With HSE06, we obtain for TaRh in P2/m a density of states within about 0.2 eV of the Fermi level of 0.752 states/eV per atom.